PBEsol predicts that TiSi<sub>3</sub>O<sub>8</sub> (space group P-4m2, No. 115) (uniaxial [001] strain of +1%) (remark: doubtful) has an electron band mass of 3.26 m_0.